Task: estimate the GGA-PBEsol result for TiNbZr4Zn6 (I4/mmm).
Answer: V/N 17.0 Å³ per atom

Task: estimate the PET-OMat-S (machine-learned potential) result for Ga2AlAsSb2 (I-4m2).
Answer: V/N 22.3 Å³ per atom

Task: estimate the HSE result for BaCuAlSi2 (I-4m2) (uniaxially strained by +1.6% along [001], zero transverse strain).
Answer: DOS near EF (about ±0.2 eV) 0.159 states/eV per atom, strain energy 1.855 meV atom⁻¹ and uniaxial stress (tension positive) 1.841 GPa

Q: What does r²SCAN give for Ce2FeCo3P4 (C222) (remark: doubtful)?
A: The net spin moment is 0.29 Bohr magnetons per atom.

Task: estimate the HSE12 result for Ag5Si (Amm2).
Answer: calculated band-gap energy 0.00 eV

Task: estimate the HSE result for CsSbF6 (Fm-3m).
Answer: calculated minimum direct band gap 8.021 eV

Q: What does HSE12s give for NiIr3 (Pm-3m) (remark: doubtful)?
A: The frequency of the lowest Γ-point optical mode (negative values denote imaginary frequencies) is 123.5 cm⁻¹.

Q: What does GGA-PBEsol give for Cd4GeS5 (I4/mmm) (remark: doubtful: differences from other cells or methods may come from unequal k-meshes, smearings or other settings)?
A: The frequency of the lowest Γ-point optical mode (negative values denote imaginary frequencies) is -105.0 cm⁻¹.

Q: What does MACE-MPA-0 (machine-learned potential) give for TiRuPdPt (Pmmm)?
A: The V/N is 14.9 Å³ per atom.

Task: estimate the SG4 result for Y3CoAl3Si2 (P-62m).
Answer: V/N 18.3 Å³ per atom

Task: estimate the r²SCAN result for BaMgAg2Al (I-4m2).
Answer: a 4.532 Å, cell parameter along the c axis 12.20 Å, mass density 5.360 g/cc and average distance from each atom to its closest neighbor 2.904 Å

Q: What does GGA-PBEsol give for Hf2MnRh (P4/mmm)?
A: The DOS near EF (about ±0.2 eV) is 0.278 states/eV per atom, the G_VRH is 80.39 GPa, the polycrystalline Young's modulus (Hill) is 211.8 GPa, the C11 is 337.2 GPa, the C12 is 115.0 GPa and the C13 is 124.8 GPa.